DFT-PBEsol predicts that the (100) surface of ClK2PPb in Cmmm (9.8 Å film) (remark: doubtful: it includes the strain energy of another functional's geometry) has a surface formation energy of 0.11 J/m^2.
DFT-PBE gives the (001) surface of LiNiO2 in I41/amd (6.3 Å film) a mean nearest-neighbour (NN) spacing of 1.940 angstrom, a distance between the top and bottom atomic planes of the slab of 4.679 angstrom and a shortest interatomic contact of 1.887 angstrom.
DFT-PBE predicts that ordered Zn0.75Cd0.25O in Pm-3m has an electronic DOS in a window of about ±0.4 eV centered on the Fermi energy of 0.032 states/eV per atom, a Hill-averaged shear modulus G_H of 54.11 GPa, a Hill-averaged Young's modulus of 145.1 GPa, a frequency of the highest optical mode at Γ in the computed cell of 507.8 cm⁻¹, a Hill-averaged Poisson ratio of 0.341 and an aggregate compressional wave velocity V_P of 5.706 km/s.
DFT-PBE gives the (11-20) surface of InGaPAs in R3m (4.1 Å film) an E_vac − E_CBM of 3.62 eV.
DFT (LDA) predicts that Cl substituting for Se (next to 2 Hg and 2 Zn) in MgZn2HgSe4 in Pmm2 (1 in 16) (remark: doubtful: it includes the strain energy of another functional's geometry) has a substitution energy of 0.33 eV.
DFT-PBEsol predicts that the (010) surface of ordered Hf0.5Zr0.5O2 in P21/m (7.2 Å film) has an E_vac − E_CBM of 2.47 eV.
DFT-HSE06 predicts that B2NP in R3m has a calculated E_g^dir of 2.279 eV.
DFT-r2SCAN gives a neutral missing In atom (VIn) in AlInN3Sc in P3m1 (24-atom cell) (remark: doubtful: the moment doesn't fit the electron count, so bands are partly filled on this k-mesh) a net spin magnetisation per cell of 2.317 μB and a largest atomic spin magnetic moment of 0.198 μB.
DFT-PBEsol predicts that a thin film exposing the (001) face of Pt4Ru (about 14 Å thick ({110} on the underlying cubic axes), with Au for the outermost Pt) has a mean nearest-neighbour (NN) spacing of 2.694 angstrom, a thickness between the outermost atoms of 12.43 angstrom and a distance from a substituent to the closest unsubstituted atom of the slab of 2.771 angstrom.
HSE06@PBE gives a 2D sheet of Hf2S3Se3Zr in Cm (1 layer) a calculated E_g^dir of 1.722 eV.
PET-OMAD-S (machine-learned potential) gives ordered Mg0.6Zn0.4O in Immm an atomic volume of 9.5 Å3/atom.
DFT-PBEsol gives a Cl substitutional on Te (ClTe) in ordered Cd0.25Zn0.75S0.75Te0.25 in P3m1 (1 in 4) a substitution energy of 0.07 eV.
rSCAN gives AlAs5Ga3In2P in Cm a CBM effective mass of 0.08 m₀.
DFT-PBEsol predicts that a sheet of Al2SeS (remark: doubtful) has an E_vac − E_CBM of 3.62 eV.
DFT-PBEsol gives a Cd substitutional on Li (CdLi) (site 1 of 2) in ordered LiGa0.5Al0.5O2 in C2221 (1 in 8) a calculated largest energy gap near the Fermi level of 3.103 eV and a calculated energy gap between occupied and unoccupied states of 0.000 eV.
DFT-PBE gives AlB4Ta in Pmmm an electronic DOS in a window of about ±0.4 eV centered on the Fermi energy of 0.197 states/eV per atom.